DFT results

AuCs3Br2 (I4/mmm) was studied in rev-vdW-DF2, where its Debye temperature from elastic wave velocities equals 103.2 K. rhombohedral Bi2Te3 (ε_[1-100] = -1.2%, uniaxial) was studied in PET-OMat-S+D3(BJ) (machine-learned potential), where its strain energy per atom equals 0.537 meV per atom and its uniaxial stress (tension positive) equals -0.413 GPa. Cu2BaO4 (I41/a) was studied in DFT (PBEsol), where its heat of formation equals -1.28 eV/atom. Within r2SCAN meta-GGA, GeSiO4 (Cmmm) (shear strain of +3% between the [001] and [100] directions) is found to have a calculated lowest direct band-gap energy E_dir of 3.962 eV. HfNbCGa (P63mc) was studied in OFR2, where its near-Fermi-level density of states (DOS, window half-width ≈ 0.2 eV) equals 0.277 states/eV per atom. Sn2SeS3 (R-3m) ((0001)-plane biaxial strain: -1.2%) was studied in r2SCAN meta-GGA, where its strain component in the direction normal to (0001) equals 0.508 %. Within r2SCAN meta-GGA, zinc-blende BeSe (F-43m) ((001)-plane biaxial strain: +0.5%) is found to have a strain energy per atom of 0.389 meV per atom and an avg. in-plane stress (+ = tension) of 0.720 GPa. PbK2Sb2 (Ibam) was studied in DFT (PBEsol), where its frequency of the lowest Γ-point optical mode (negative values denote imaginary frequencies) equals 29.15 cm^-1. Within BLYP, MgCaK2As2 (P-4m2) is found to have a calculated lowest direct band-gap energy E_dir of 1.125 eV. Within DFT (PBEsol), YCdInO4 (R3m) (on the lattice of ScCdInO4) is found to have an average nearest-neighbor distance ⟨d_NN⟩ of 2.103 Å and a ⟨d⟩ from the Y site to its 5 NNs of 2.094 Å. PbSn5Si4Ge2 (P1) was studied in r2SCAN meta-GGA, where its average bond length from Pb to its 4 closest atoms equals 2.726 Å. InPO4 (Cmmm) (shear strain of +1.8% between the [010] and [100] directions) was studied in DFT (PBEsol), where its strain energy per atom equals 0.314 meV per atom and its shear stress equals 0.591 GPa. Within DFT (PBEsol), ScIn2YN4 (R3m) is found to have a calculated E_gap of 1.04 eV. Within r2SCAN meta-GGA, CuRuZrSc (F-43m) (in the ScZrRuIr lattice) is found to have a near-Fermi-level density of states (DOS, window half-width ≈ 0.2 eV) of 0.586 states/eV per atom, a direction-averaged Drude plasma frequency of 4.597 eV and an orientationally averaged ρλ figure of merit of 11.64 10⁻¹⁶ Ω m². Within r2SCAN meta-GGA, PtMo (P4/nmm) is found to have a ρ(300 K) of 12.8 μΩ cm. Within SCAN+rVV10, LaPd2Ga (R-3m) is found to have an atomic volume of 20.3 Å³/atom.